Calculated properties

AgPbF3 (R3c, rhombohedral) by DFT (r2SCAN) (remark: without LO-TO splitting) → top zone-centre optical mode 328 cm-1
Li2PbSiO4 (Pmn21, orthorhombic) by DFT (r2SCAN) (remark: without LO-TO splitting) → top zone-centre optical mode 931 cm-1
Sc2(HPO3)3 (P63/m) by DFT (r2SCAN) (remark: without LO-TO splitting) → top zone-centre optical mode 2507 cm-1
KScO2 (R-3m, rhombohedral) by hybrid DFT (HSE06) (remark: without LO-TO splitting) → top zone-centre optical mode 537 cm-1